(013)-oriented FeCoSi surface (space group Pnma, No. 62) | r²SCAN | E$_{vac}$ − E$_{F}$: 4.80 eV
La$_{4}$HgTe$_{3}$ (space group Pm$\bar{3}$m, No. 221) | linear response in r2SCAN | electron-phonon interaction constant λ: 0.27
Cu$_{2}$HgSiTe$_{3}$S (space group Cm, No. 8) | r2SCAN+rVV10 | net magnetization: 0.00 μB per atom
Sb$_{4}$As$_{3}$ (space group R$\bar{3}$m, No. 166) | r2SCAN+D4 | formation enthalpy: 0.01 eV atom⁻¹
Ho3CuGeS7 (space group P63), (20-21) surface | r²SCAN | E$_{surf}$: 0.76 J m⁻²
Ca$_{8}$MnFe$_{2}$N$_{8}$ (space group C2/m, No. 12) | r2SCAN, for the best-conducting or the mean polarisation (remark: above a zero of ε1 at 0.51 eV that is too damped to count) | lowest plasmon energy ħω_p (highest-conductivity or averaged polarization): 11.08 eV
wurtzite magnesium selenide | HSE06 | computed minimum direct band gap: 3.68 eV [experiment: MgSe (zinc blende, F-43m): band gap = 4.05 eV (300 K)]
Mg$_{3}$Se$_{2}$S (space group Cc, No. 9) | Boltzmann equation in r2SCAN | max-to-min anisotropy ratio of the phonon thermal conductivity at 300 K from r²SCAN BTE calculations: 1.22 | lattice contribution to the thermal conductivity along the least conducting axis at 300 K, calculated by solving the BTE with the r²SCAN functional: 11.61 W m-1 K-1 | mode-averaged phonon linewidth normalized by frequency at 300 K with the r2SCAN meta-GGA: 0.7 % | average κ$_{L}$ at 300 K (BTE, r2SCAN): 12.84 W m-1 K-1
gamma2-Mn$_{5}$Al$_{8}$ (space group R3m, No. 160) | r²SCAN | net magnetization: 0.28 μB per atom
CoRhAs (space group Pnma) | r²SCAN | formation enthalpy: -0.25 eV atom⁻¹
chalcopyrite silver gallium disulfide | a thermal average over PBEsol's bands (fitted to HSE06's) | electron conductivity effective mass (HSE06): 0.204 m_e
Ca$_{2}$VCl$_{6}$ (space group C2/m, No. 12), scheme: MBD-FI, parts: layers | HSE06+TS (on r2SCAN+U+rVV10's structures) | HSE06+TS exfoliation energy: 18.9 meV Å⁻²
Ag$_{2}$ZnGa (space group Fm$\bar{3}$m, No. 225) | Meep, on r2SCAN | extinction ratio of the wire grid at 248 nm: 11.0 dB | 248 nm transmittance as a wire-grid polarizer: 38 %
KNO$_{2}$ (potassium nitrite) (space group Cm, No. 8) | BSE on r2SCAN | X-ray linear dichroism (XLD) at the nitrogen K edge: 21.92 Mb | BSE core-exciton binding energy of the first N K-edge peak: 7.8 eV
Nb (space group Im-3m) | r2SCAN, for the best-conducting or the mean polarisation (remark: above a zero of ε1 at 2.15 eV that is too damped to count) | lowest plasmon energy ħω_p (highest-conductivity or averaged polarization): 10.65 eV
(310)-oriented Bi$_{2}$TiO$_{5}$ surface (space group Cmc2$_{1}$, No. 36) | r2SCAN+rVV10 | E$_{surf}$: 0.81 J m⁻²
Th$_{3}$Al$_{4}$ (space group Immm, No. 71) | r²SCAN (remark: the magnetic order is undecided) | net magnetization: 0.16 μB per atom
Sr$_{2}$FeUO$_{6}$ (space group P2$_{1}$/c, No. 14) | Boltzmann equation in r2SCAN+U (remark: without scattering by spins) | lattice thermal conductivity anisotropy κ$_{max}$/κ$_{min}$ at 300 K (r2SCAN+U, BTE): 1.10 | lowest directional κ$_{L}$ at 300 K (r2SCAN+U, phonon BTE): 3.19 W m-1 K-1 | average κ$_{lat}$ (r2SCAN+U, 300 K): 3.32 W m-1 K-1
BaZn$_{2}$O$_{3}$ (space group Immm, No. 71) | r²SCAN | electronic part of the relative permittivity at the r²SCAN level: 4.37
1T-TiTe2 (space group P-3m1) | r2SCAN+rVV10 | modulus of rigidity: 20 GPa | modulus of elasticity: 50 GPa
Ga$_{2}$Te$_{3}$ (gallium sesquitelluride) (space group Cc, No. 9) | HISS | computed HISS band gap: 1.58 eV | offset of the lowest direct gap above the band gap calculated with HISS: 0.23 eV [experiment: Ga2Te3 (defect zincblende, F-43m): band gap = 1.35 eV]
Pb$_{2}$V$_{3}$O$_{9}$ (space group Cc, No. 9) | derived from displacements and Berry phases for the dielectric response (r2SCAN+U) | lowest polar phonon frequency: 2 cm-1
VMn$_{2}$B$_{4}$ (space group Immm, No. 71) | r²SCAN | largest atomic magnetic moment: 2.28 Bohr magnetons | magnetization: 0.93 T | absolute value of the spin polarization at E$_{F}$: 20 % | energy gain of the FM state over the most stable alternative spin configuration: 60 meV per magnetic atom
orthorhombic dicalcium silicide (space group Pnma, No. 62) | Meep, on r2SCAN with the gap of HSE06 | extinction ratio of the wire grid at 248 nm: 17.6 dB | 248 nm transmittance as a wire-grid polarizer: 43 %
Sc4Rh7As6 (space group Im-3m) | r²SCAN | second-largest principal plasma energy ħω_p as a fraction of the largest: 1 | solar absorptance α$_{s}$ (flat surface): 48 % | T$_{vis}$ (daylight, 10 nm thick film): 21 % | LSPR quality factor −ε′/ε″ (λ = 300 nm): 0.207 | R at 300 nm: 54 % | variation of reflectance R with polarisation at 300 nm: 0 points
BaTa$_{2}$O$_{6}$ (barium metatantalate) (space group Pbam, No. 55) | r2SCANh | static k value: 40.7 [experiment: BaTa2O6 (phase not stated): static permittivity = 22 (film, sputtered)]
Ti$_{4}$PN$_{3}$ (space group P6$_{3}$/mmc, No. 194) | r²SCAN | bulk modulus K: 247 GPa
Sr3Ta6Si4O26 (space group P-62m) | HSE06 | computed band gap: 4.70 eV
hexagonal barium metatitanate | r²SCAN | formation enthalpy: -3.41 eV atom⁻¹ [experiment: BaTiO3 (tetragonal, P4mm): formation enthalpy = -1641 kJ/mol]
Ti$_{3}$MoC$_{4}$ (space group R$\bar{3}$m, No. 166) | r²SCAN | bulk modulus K: 286 GPa
Co$_{4}$Al$_{3}$Ge (space group Pmmm, No. 47) | r²SCAN | largest atomic magnetic moment: 0.79 Bohr magnetons | magnetization: 0.00 T | absolute value of the spin polarization at E$_{F}$: 0.00 % | energy gain of the FM state over the most stable alternative spin configuration: -14 meV per magnetic atom
TaCo3Ga2 (space group P-3m1) | PBEsol | largest atomic magnetic moment: 0.75 Bohr magnetons | magnetization: 0.31 T | absolute value of the spin polarization at E$_{F}$: 56 % | energy gain of the FM state over the most stable alternative spin configuration: 11 meV per magnetic atom